formula, system, method, remark, Φ_(surface+adsorbate) [eV]
bare TiN(100), "intact adsorbed BMe3, coverage 0.86 per nm²", r²SCAN on r²SCAN+rVV10 geometries, -, 2.88
clean Pt(111), "adsorbed product of the step W(CO)6 → W(CO)5* + CO*, at a coverage of 0.94/nm²", r²SCAN on r²SCAN+rVV10 geometries, the program warned about the relaxation's electronic state; the product may have lower forms, 5.92